- AlRhZrO5 (P21/c): r²SCAN volumetric mass density 6.00 g/cm³, decomposition energy (negative if stable) 57 meV/atom, cohesion energy 6.29 eV atom⁻¹
- BaFeTe3 (P1): r²SCAN volumetric mass density 5.58 g/cm³, decomposition energy (negative if stable) 75 meV/atom, cohesion energy 3.54 eV atom⁻¹
- Ir2B (Pmmn), spin-paired calculation: r2SCAN+rVV10 volumetric mass density 18.47 g/cm³, cohesion energy 7.26 eV atom⁻¹, density of states at the Fermi level 0.644 per eV per atom
- TlPb2BiO4 (P4mm): r2SCAN+rVV10 volumetric mass density 9.30 g/cm³, decomposition energy (negative if stable) 13 meV/atom, cohesion energy 3.99 eV atom⁻¹
- LaSnTaO6 (Pc): r2SCAN+rVV10 volumetric mass density 7.52 g/cm³, decomposition energy (negative if stable) 38 meV/atom, cohesion energy 6.67 eV atom⁻¹
- Cu3SF (Pnma): r2SCAN+rVV10 volumetric mass density 6.22 g/cm³, decomposition energy (negative if stable) 102 meV/atom, cohesion energy 3.86 eV atom⁻¹
- Ba5YbIn4F24 (P4/m): r²SCAN volumetric mass density 5.95 g/cm³, decomposition energy (negative if stable) 13 meV/atom, cohesion energy 4.85 eV atom⁻¹
- Zr2Zn (I4/mmm): r²SCAN volumetric mass density 6.72 g/cm³, cohesion energy 4.48 eV atom⁻¹, density of states at the Fermi level 0.945 per eV per atom